DFT results

EAM (force field) predicts that the Pt2Pd3 (001) surface [Immm] (7.0 Å film) has a surface energy per unit area of 1.75 J m⁻².

HSE06@PBE gives Mg2GeSiO6 [Cc] a calculated E_gap of 5.47 eV.

PET-OMat-S+D3(BJ) (machine-learned potential) gives a sheet of AsGaSe2Te [Cm] (1 layer) a cleavage energy of 0.41 J m⁻².

LDA predicts that the Hf2ZrTi2N5 (010) surface [Imm2] (4.4 Å film) has a density of states within about 0.2 eV of the Fermi energy of 0.558 states/eV per atom.

PBEsol predicts that the CsInO2 (11-20) surface [P63/mmc] (3.4 Å film) has an E_vac − E_CBM of 2.05 eV.

HSEsol predicts that Al3GaP4 [P-43m] has a calculated E_gap of 2.25 eV.

LDA gives a (10-10) film of Ti (about 13 Å thick) a density of states within about 0.2 eV of the Fermi energy of 1.277 states/eV per atom.

PBEsol gives an Ag_Pt center in SrPdPtAs2 [Cmme] (1 in 6) an a of 6.268 angstrom, a b-axis lattice constant of 6.292 angstrom, a length of lattice vector c of 9.996 angstrom, a mean dopant–neighbour distance over the 5 closest atoms of 2.624 angstrom and a lattice volume change on a per-atom basis of 0.826 %.

PBE predicts that the (100) surface of CsMoFeP2 [I-4m2] (3.9 Å film) (remark: doubtful) has a mean nearest-neighbour (NN) spacing of 2.526 angstrom, a slab thickness d between the centres of the outermost atoms of 4.019 angstrom and a shortest interatomic distance of 2.245 angstrom.

RPBE predicts that Y3AlO6 [Cmc21] (remark: doubtful) has a harmonic mean of the directional hole effective masses of 1.742 m0.

PBE gives a neutral Ru_La center in LaRu3C2 [P6/mmm] (36-atom cell) a density of states within about 0.4 eV of the Fermi energy of 0.475 states/eV per atom.

In the lab, Zr (α (hcp), P63/mmc) shows a mean surface energy of 1.9 J/m². WC gives the fcc Zr (001) surface (11.2 Å film) (remark: doubtful: it includes the strain energy of another functional's geometry) a surface energy per unit area of 1.56 J m⁻².

PBEsol predicts that a Ni_Al center in RhAl2 [Fm-3m] (1 in 16) (remark: doubtful) has a ΔE_sub of 1.51 eV.

LDA predicts that a neutral V_Se center (next to 3 Pt) in ZrPtS2Se2 [P3m1] (24-atom cell) has a density of states within about 0.4 eV of the Fermi energy of 0.282 states/eV per atom.

HSE06 gives L12 Pd3Sn a calculated E_gap of 0.00 eV.

PBE+D3(BJ) predicts that a neutral Se-on-Te antisite in Hf2SSe2Te [P3m1] (24-atom cell, from the pure elements) has an E_form of -0.78 eV.